First-principles data

crystal	symmetry	theory	Im ε_inter at ħω = 0.5 eV	Im ε_inter at ħω = 0.75 eV	Im ε_inter at ħω = 1 eV	Im ε_inter at ħω = 1.25 eV	Im ε_inter at ħω = 1.5 eV	Im ε_inter at ħω = 2 eV
PdPtZn	Pm	r²SCAN	76	50	33	28	25	18